Simulation summary

Q: What does transition-state theory on rev-vdW-DF2//r2SCAN+rVV10 give for the reaction O-H* + MoOF4 → O-MoF4(OH)* on methylated a-SiO2 representing SiOCH, with surface densities of 2.8 nm⁻² for Si-CH3 and 1.4 nm⁻² for OH (1.45 nm² periodic slab, gas held at 10 Pa) (remark: this method missed its lab check on sticking probabilities; a higher saddle may lie on the way; an unconfirmed saddle; one patch of a glass that a learned potential made; the slab may have a lower form; with estimated vibrations)?
A: The log10 of the rate constant from the adsorbed state in s⁻¹ at 250 °C is 0.4.